Simulation summary

HISS run on near-interface oxygen vacancy in a-ZrO2/a-SiO2, 5.6 Å from interface 2 in a-SiO2, coordinated by 2 Si (remark: one site in one model; includes a wider rearrangement of the stack; not converged with the cell's size; the same calculation in HSE06 missed its lab check) finished: (+2/0) charge transition level above the VBM of amorphous ZrO2 = 3.16 eV
TASK run on interstitial hydrogen near the interface between amorphous ZrO2 and the underlying amorphous Al2O3, amorphous Al2O3 layer, 0.3 Å away from interface 2, bonded to 1 oxygen when the charge is +1 and to 2 zirconium when it is -1 (remark: one site in one model; the same calculation in HSE06 missed its lab check) finished: (+1/-1) charge transition level above the VBM of amorphous ZrO2 = 3.02 eV